DFT results

RPBE on rescaled rev-vdW-DF2 geometries run on Ti in place of one Pt atom 4.0 Å below the Si-terminated PtSi(011) surface, axes b < a < c (remark: the same calculation in rev-vdW-DF2 missed its lab check on pure metals) finished: substitution energy of Ti for Pt relative to bulk Ti and bulk Pt = 0.36 eV
r2SCAN+rVV10 on rescaled rev-vdW-DF2 geometries run on substitutional Al at a site 4.1 Å below the Cu(111) surface (remark: the same calculation in rev-vdW-DF2 missed its lab check on pure metals) finished: substitution energy of Al for Cu relative to bulk Al and bulk Cu = -0.72 eV
BEEF-vdW on rescaled rev-vdW-DF2 geometries run on substitutional As on one Al site 2.3 Å below the Al-terminated θ-CuAl2(001) surface (remark: the same calculation in rev-vdW-DF2 missed its lab check on pure metals; metastable, as the impurity lies lower away from the site) finished: substitutional impurity formation energy (μ_As set by gaseous AsH3 minus 3/2 H2, μ_Al by bulk solid Al) = -0.06 eV, solute segregation energy (zero at the corresponding site 4.7 Å deep, negative where this site is more stable) = 0.05 eV
r2SCAN+rVV10 on rescaled rev-vdW-DF2 geometries run on single Ni-for-Nb substitution 3.3 Å under the terminating Si plane of NbSi2(10-12) (remark: the same calculation in rev-vdW-DF2 missed its lab check on pure metals) finished: energy of substituting an atom from ferromagnetic solid nickel for niobium, with the removed atom going to solid niobium = 2.01 eV, solute segregation energy (zero at the corresponding site 4.1 Å deep, negative where this site is more stable) = -0.65 eV